DFT results

NbHfS2Te2 in P3m1 by HSE06 hybrid DFT => calculated band gap 0.00 eV